Computed values

compound  symmetry  system  theory  remark  result
lutetium sulfide  Pnma  on the lattice of Bi2S3  rev-vdW-DF2  -  hole mass (harmonic mean over directions) 1.575 m_e
C14H14Cl2N2OZn  P-1  at 2 GPa  rVV10  doubtful: the cell isn't fully relaxed  mean electron effective mass 6.29 electron masses
Ti-Pt-Pd compound Ti4Pt5Pd  P4/mmm  -  MS1  -  calculated band gap 0.0 eV
TaRh2  Immm  on the lattice of TaPd2  PBEsol  -  calculated band gap 0.0 eV